First-principles data

Calculations on the Fe_Ti–V_O defect complex at the 180° (100) domain wall in tetragonal BaTiO₃ (with a and b clamped to SrTiO3, charge +1, defect at (0.5, 0.5, 0.5) and (0, 0.5, 0.5) of the non-polar parent's cell, one defect per 65 Å² of wall, wall moving held flat) with r²SCAN+rVV10 (remark: not checked against measurements; uncorrected for its images' field, which can attract the wall) yield an Eb (wall step through the defect, easier direction) of 0.179 eV, an energy barrier for the domain wall to step through the defect in the harder direction of 0.209 eV, an overall barrier to wall passage through the defect, lower-barrier direction of 0.361 eV and an overall activation energy for the domain wall to cross the defect, harder direction of 0.370 eV.